First-principles data

| Crystal | Symmetry | Case | Method | Result |
|---|---|---|---|---|
| Sc6CuTe2 | P-62m, hexagonal | sulfur replacing tellurium, 1 in 6 | PBEsol | substitution energy -0.5 eV |
| Nb4RhPt3 | P4/mmm | (110) surface, 5.9 Å film | r2SCAN+SOC | workfunction 4.5 eV |